r²SCAN run on Sb substituting for Si at the coincidence interface of Si-terminated CoSi2(111) with bcc Ta(110), substituting for Si 2.5 Å from the interface plane, one solute atom per 1.22 nm², matched at 5:8 surface cells, rotated by 24.7°, Ta strained by 0.5% and -1.5% (remark: not checked against measurements; an idealized interface, with no sites tried inside the Ta) finished: energy change on moving the solute from a substitutional site in bulk CoSi2 to the segregation site = 0.12 eV